First-principles data

Calculations on a neutral P vacancy in mercury phosphide HgP<sub>2</sub> (space group P-3m1) (27-atom simulation cell) with TASK yield a density of states within about 0.4 eV of the Fermi energy of 0.190 states/eV per atom. With r²SCAN, we obtain for a neutral Se vacancy (site 5 of 5) in Cd<sub>8</sub>S<sub>2</sub>Se<sub>5</sub>Te (space group Cm) (32-atom simulation cell) a calculated maximum bandgap in the neighbourhood of the Fermi energy of 1.085 eV and a calculated E<sub>gap</sub> (HOMO-LUMO) of 1.085 eV. Calculations on B<sub>3</sub>Si (space group Imma) with r2SCAN+rVV10 yield a formation energy of -0.04 eV per atom. With GGA-PBEsol, we obtain for the rock-salt ThC (0 0 1) surface (space group Fm-3m) (film thickness 10.6 Å) a density of states within about 0.2 eV of the Fermi energy of 0.368 states/eV per atom. With HSE, we obtain for the Ba<sub>4</sub>AsSe<sub>2</sub> (1 1 0) surface (space group Cmcm) (film thickness 8.7 Å) a calculated smallest valence-to-conduction band gap at the same k-point of 0.286 eV. With DFT-LDA, we obtain for a (10-10)-oriented surface of YSc<sub>2</sub>Al<sub>6</sub> intermetallic (space group P6/mmm) (film thickness 6.7 Å) a WF of 4.51 eV. Calculations on a (0 0 1)-oriented surface of zinc zirconium fluoride Zn<sub>2</sub>ZrF<sub>8</sub> (space group C2/m) (film thickness 8.5 Å) with SCAN+rVV10 yield a valence band maximum below the vacuum level of 8.65 eV. Calculations on CuAl<sub>6</sub> intermetallic (space group R-3) with GGA-PBEsol yield a reflectance R at λ = 589 nm of 83.52 %, a refractive index at a wavelength of 589 nm of 2.187, a 589 nm extinction coefficient of 6.551, a refractive index at a wavelength of 193 nm of 0.290 and a 193 nm extinction coefficient of 2.239. Calculations on the potassium nickel oxide K<sub>4</sub>NiO<sub>4</sub> (space group C2/m) with HSE yield a density ρ of 2.853 g/cm^3, an average nearest-neighbor distance of 2.185 Å, a unit cell dimension a of 8.933 Å, a cell length b of 6.247 Å, a lattice parameter c of 6.045 Å and a β (conventional cell) of 105.6 degrees. With TM, we obtain for Si-site As in calcium palladium aluminum silicide CaPdAlSi<sub>2</sub> (space group I-4m2) (1 out of 18) (remark: doubtful: it includes the strain energy of another functional's geometry) a substitution energy E<sub>sub</sub> of 0.17 eV. Calculations on the SrH<sub>4</sub>N<sub>2</sub> (0 0 1) surface (space group I4<sub>1</sub>/amd) (film thickness 13.6 Å) with HSE yield a valence band maximum below the vacuum level of 4.77 eV. Calculations on a (1 1 0)-oriented surface of MgCu<sub>2</sub>In intermetallic (space group Fm-3m) (film thickness 8.9 Å) with r2SCAN+SOC (remark: doubtful: it includes the strain energy of another functional's geometry) yield a surface energy σ of 0.89 J/m². With GGA-PBEsol, we obtain for a neutral N interstitial in tantalum vanadium nitride TaVN (space group P3m1) (27-atom simulation cell) a density of states within about 0.4 eV of the Fermi energy of 0.555 states/eV per atom. With PBEsol+DMFT, we obtain for Sc3CoAu2 (space group P4/mmm) a largest long-lived d-shell local moment in the paramagnetic state of 0.379 μB and a largest instantaneous d-shell magnetic moment of 1.471 μB. With r²SCAN, we obtain for Sb substituting for Au in Pd2AuSe3 (space group P-3m1) (1 in 6) a substitution energy E<sub>sub</sub> of -0.85 eV. With r²SCAN, we obtain for the (101) surface of Pt5Zn4Ga (space group P4/mmm) (11.2 Å film) (remark: doubtful: it includes the strain energy of another functional's geometry) a surface energy σ of 1.61 J/m². Calculations on a neutral Mg vacancy (next to 3 Se and 1 Te) in Mg<sub>2</sub>Cd<sub>4</sub>Se<sub>3</sub>Te<sub>3</sub> (space group Cm) (36 atoms per supercell, pure elements as reference) with r2SCAN+SOC (remark: doubtful: it includes the strain energy of another functional's geometry) yield a ΔE<sub>f</sub> of 4.43 eV. With r²SCAN, we obtain for Na substituting for Hf (site 1 of 2) in Hf5TiN6 (space group R32) (1 in 20) a density of states within about 0.4 eV of the Fermi energy of 0.256 states/eV per atom. With r²SCAN, we obtain for a (110) film of Ag3CuAl2 (about 9 Å thick (on the ordered crystal's own axes)) (remark: doubtful) a density of states within about 0.2 eV of the Fermi energy of 0.270 states/eV per atom. Calculations on Al-site Ga in TaAl intermetallic (space group I4<sub>1</sub>/amd) (1 out of 18) with r²SCAN yield a substitution energy E<sub>sub</sub> of 0.14 eV. With r²SCAN, we obtain for a (10-11)-oriented surface of barium calcium phosphide BaCa<sub>2</sub>P<sub>2</sub> (space group P-3m1) (film thickness 7.2 Å) a calculated smallest valence-to-conduction band gap at the same k-point of 2.057 eV. With HSE, we obtain for a (10-10)-oriented surface of copper gold oxide CuAuO<sub>2</sub> (space group P6<sub>3</sub>/mmc) (film thickness 12.9 Å) a calculated band gap of 0.00 eV. Calculations on Bi substituting for Se in Au2SeCl2 (space group P-1) (16.7% Bi) with r2SCAN+D3(BJ)-ATM yield a calculated maximum bandgap in the neighbourhood of the Fermi energy of 0.322 eV and a calculated E<sub>gap</sub> (HOMO-LUMO) of 0.000 eV. Calculations on the MgHg<sub>4</sub>SeTe<sub>4</sub> (0 1 0) surface (space group Imm2) (film thickness 9.1 Å) with DFT-LDA (remark: doubtful: the cells may differ in a second way, such as a distortion that only some of them made, so their differences needn't come from the stated change) yield a valence band maximum below the vacuum level of 5.36 eV. Calculations on the lithium manganese fluoride LiMnF<sub>4</sub> (space group P2<sub>1</sub>/c) with HSE yield a maximum site-projected spin moment of 3.453 μB. With MACE-MPA-0 (machine-learned potential), we obtain for Ag<sub>21</sub>Al<sub>2</sub>Sn intermetallic (space group Immm) a bulk modulus B<sub>0</sub> of 78 GPa. With HSEsol, we obtain for a (1 1 0)-oriented surface of strontium copper germanide SrCuGe (space group I4<sub>1</sub>md) (film thickness 4.6 Å) a calculated band gap of 0.00 eV. With GGA-PBEsol, we obtain for ZnAlGaSeTe3 (space group P1) a CBM effective mass of 0.38 m_e. With SevenNet-0+D3(BJ) (machine-learned potential), we obtain for As<sub>4</sub>O<sub>2</sub>SeS<sub>3</sub> (space group Cm) a formation energy of -0.45 eV per atom. Calculations on Hg<sub>2</sub>Ge<sub>2</sub>P<sub>3</sub>As (space group C2) with HSE yield a formation energy of -0.02 eV per atom. Calculations on Cd3SnPb2As3Sb3 (space group Cm) with r²SCAN yield a formation energy of -0.06 eV per atom. Calculations on Ta<sub>2</sub>ZnBr<sub>2</sub>Cl<sub>4</sub> (space group C2/m) with r2SCAN+D3(BJ) (remark: doubtful: the average over energy may be far from the value at the Fermi level itself, and can even change the other way) yield a density of states within about 0.4 eV of the Fermi energy of 0.243 states/eV per atom.